DFT results

DFT-r2SCAN predicts that CsReBrCl3 in Ama2, orthorhombic has a bandgap (r2SCAN, SOC not included) of 1.32 eV.
r2SCAN shifted to the HSE06 gap gives Cs2Cu3SnF12 in R-3m, rhombohedral a photon energy at which the direct absorption coefficient reaches 1 μm⁻¹ of 5.05 eV, a theoretical optical absorption onset relative to Eg of 0.39 eV, a photon energy at which the direct absorption coefficient reaches 10 μm⁻¹ of 5.71 eV, an absorption coefficient at 589 nm from direct transitions of 0.00 per μm and an ideal PCE at 0.5 μm absorber thickness (direct transitions only) of 0.0 %.
DFT-r2SCAN predicts that millerite (NiS) in R3m has an unscreened free-carrier plasma energy ħω_p of 3.02 eV, a smallest principal value of unscreened ħω_p of 1.34 eV, a lowest-energy plasmon of 3.58 eV, an optical transparency window width ΔE above the plasmon of 0.00 eV, a plasmonic quality factor −ε1/ε2 at 633 nm of 0.14 and a fraction of incident sunlight absorbed by an opaque specimen of 43 %.
r2SCAN+U gives MnFeF4 in Pnc2, orthorhombic a mean atomic volume of 12.6 Å³ per atom.
r2SCAN shifted to the HSE06 gap gives La4YN5 in I4, tetragonal a theoretical optical absorption onset relative to Eg of 0.01 eV, a photon energy at which the direct absorption coefficient reaches 10 μm⁻¹ of 2.15 eV, an absorption coefficient at 589 nm from direct transitions of 7.9 per μm and an ideal PCE at 0.5 μm absorber thickness (direct transitions only) of 30.8 %.
DFT-r2SCAN gives Th6TcPb2 in P-62m, hexagonal a mean atomic volume of 29.8 Å³ per atom.
DFT-r2SCAN predicts that PrGa3(BO3)4 in R32 has an electron effective mass in the ab plane of 0.58 m_0 and an electron effective mass me* along the c direction of 0.82 m_0.
DFT-r2SCAN gives TiRhSn in P63/mmc, hexagonal a partial DOS of Ti 3d states at EF per eV and Ti atom of 0.80, a partial DOS of Rh 4d states at EF per eV and Rh atom of 0.36, a partial DOS of Sn 5s states at EF per eV and Sn atom of 0.019 and a partial DOS of Sn 5p states at EF per eV and Sn atom of 0.19.
r2SCAN+U predicts that lanthanum manganite (LaMnO3) in P63/mmc, hexagonal has an average Bader volume per La atom of 17.5 Å^3, an average Bader volume per Mn atom of 10.5 Å^3 and an average Bader volume per O atom of 14.5 Å^3.
r2SCAN+U+rVV10 predicts that LiMnIn2Cl5 in Cmc21, orthorhombic has a mean atomic volume of 25.0 Å³ per atom.
DFT-r2SCAN gives Hf3CuZn2 in P4/mmm, tetragonal a g(EF) of 0.78 per eV per atom.
r2SCAN+U gives TlTi2F7 in Cmmm, orthorhombic a mean atomic volume of 13.8 Å³ per atom.
DFT-r2SCAN gives Zr4AgIn3 in I4/mmm, tetragonal an unscreened free-carrier plasma energy ħω_p of 3.96 eV, a smallest principal value of unscreened ħω_p of 2.81 eV, a lowest-energy plasmon of 13.91 eV, a fraction of incident sunlight absorbed by an opaque specimen of 45 %, a visible light transmittance of a 10 nm film of 31 % and a width of the photon-energy range with hyperbolic dispersion of 0.00 eV.
r2SCAN+rVV10 predicts that C18H21O6P in P1 has an elastic constant C24 of -0.8 GPa, an elastic constant C25 of -0.4 GPa, an elastic constant C26 of -2.5 GPa, an elastic constant C34 of -2.5 GPa, an elastic constant C35 of -0.1 GPa and an elastic constant C36 of 0.0 GPa.
DFT-r2SCAN predicts that TaW in Cm, monoclinic has an elastic constant C44 of 79.0 GPa, an elastic constant C55 of 83.8 GPa, an elastic constant C66 of 74.9 GPa, an elastic constant C15 of 8.5 GPa, an elastic constant C25 of 1.8 GPa and an elastic constant C35 of -12.7 GPa.
DFT-r2SCAN gives Sr2PdZn5 in Cmcm, orthorhombic a ρλ along the worst axis of 23.0 ×10⁻¹⁶ Ω m².